| Crystal | Symmetry | System | experiment | Theory | Electron effective mass [m_0] |
|---|---|---|---|---|---|
| SiO2 (silica) | No. 33 | +0.75% shear strain between [100] and [010] | SiO2 (amorphous): electron mass 0.5 m_e (film, tunnelling effective mass, thermally grown thin oxide, Fowler-Nordheim tunnelling) | DFT-PBE | 0.55 |
| marcasite-type osmium diphosphide | No. 58 | - | - | DFT-PBEsol | 0.75 |